{"compound": "U2OsAl3", "space_group": "P6_3/mmc, No. 194", "method": "r2SCAN", "V/N [Å^3/atom]": 19}